Computed values

[LDA+SOC] PdHfSi [Pnma, #62], As incorporated on the Si sublattice (As_Si), 1 in 8: substitution energy E_sub = 0.27 eV
[PET-MAD-S 1.6 (machine-learned potential)] Sr2LaF8 [Immm]: compression modulus = 82 GPa